Computed values

We ran DFT-PBEsol on CoFeMn [I4mm] (remark: doubtful) and found that its lattice constant a is 2.421 Å and its lattice constant c is 10.40 Å.

When the (010) surface of BiSbO₄ [Cmmm] (11.2 Å slab) is calculated with MACE-MPA-0+D3(BJ) (machine-learned potential), the surface energy is 0.64 J/m².